Computed values

Calculations on PdP2 (space group Pa-3) with DFT-PBEsol yield a modulus of rigidity (Hill average) of 94.03 GPa, a polycrystalline Young's modulus (Hill) of 236.2 GPa, a C11 of 345.6 GPa, a C12 of 68.89 GPa and a C44 of 72.28 GPa.

Calculations on orthorhombic Sn2BiSbS5 (space group Cmc2_1, No. 36) with PET-OMat-S (machine-learned potential) (remark: without LO-TO splitting) yield a highest-frequency Γ mode without LO–TO splitting of 271 cm-1.

Calculations on Ag3SeO3F3 (space group R3) with r2SCAN+rVV10 yield a DOS within ~0.2 eV of E_F of 0.809 states/eV per atom.

With PBEsol+D3(BJ), we obtain for tetragonal Mg2SeS (space group P-4m2, No. 115) (under uniaxial strain of -3% in the [100] direction) (remark: doubtful) a hole conductivity effective mass (directional harmonic mean) of 0.565 m0.

With hybrid DFT (HSE06), we obtain for hexagonal Ba3SrTa2O9 (space group P6_3/m, No. 176) (+1.6% (0001) biaxial strain) a theoretical smallest direct gap of 5.677 eV, a strain-induced change in total energy of 3.969 meV atom⁻¹ and a mean in-plane stress (negative in compression) of 2.663 GPa.

Calculations on tetragonal Mg5NiIn (space group P4/mmm, No. 123) (-0.75% (001) biaxial strain) with hybrid DFT (HSE06) yield a theoretical electronic band gap of 0.00 eV.

Calculations on tetragonal Ir3Rh2 (space group I4/mmm, No. 139) with PBEsol+DMFT yield a maximum PM-phase persistent d-shell moment of 0.089 μB, a largest instantaneous d-shell magnetic moment of 1.300 μB and a ratio of the quasiparticle effective mass to the band mass of 1.072.

With hybrid DFT (HSE06), we obtain for CsGeSbCl6 (space group P312) an average volume per atom of 36.3 Å³ per atom.

Calculations on cubic Cs2LiOsC6N6 (space group Fm-3m, No. 225) with DFT (LDA) (remark: doubtful: the smearing may have much effect on the result) yield a DOS within ~0.4 eV of E_F of 0.438 states/eV per atom and a highest spin moment of any atom of 0.000 μB.

With DFT (r2SCAN), we obtain for Ni7Ag2 (space group P-62m) (on the lattice of Ni7Cu2) (remark: doubtful) a modulus of rigidity (Hill average) of 44.03 GPa, a polycrystalline Young's modulus (Hill) of 125.9 GPa, a C11 of 376.2 GPa, a C12 of 318.3 GPa, a C13 of 191.2 GPa and a C33 of 530.9 GPa.

Calculations on BaPd4O8 (space group R-3m) (on the lattice of BaNi4O8) with PBEsol+DMFT yield a ratio of the quasiparticle effective mass to the band mass of 1.938.

Calculations on tetragonal Sr2Sc2O5 (space group P4/mmm, No. 123) (under uniaxial strain of -3% in the [100] direction) with hybrid DFT (HSE06) yield a theoretical smallest direct gap of 3.584 eV, a strain-induced change in total energy of 0.568 meV atom⁻¹ and a σ (uniaxial, tension positive) of -0.531 GPa.

Calculations on fcc silver (+0.75% (111) biaxial strain) with DFT-PBEsol (remark: doubtful: the k-mesh, or the interpolation on it, may be too coarse) yield a strain-induced change in total energy of 1.034 meV atom⁻¹ and a mean in-plane stress (negative in compression) of 1.440 GPa.

With DFT (r2SCAN), we obtain for tetragonal Ca2Ir4ZnSi3 (space group P-4m2, No. 115) a formation energy per atom of -0.88 eV/atom.

With r2SCAN+D3(BJ), we obtain for H3PO4 (space group Cm) (at 4 GPa) an effective mass of electrons of 0.48 m0.

Calculations on γ-magnesium orthogermanate with WC (remark: doubtful) yield a hole conductivity effective mass (directional harmonic mean) of 0.878 m0.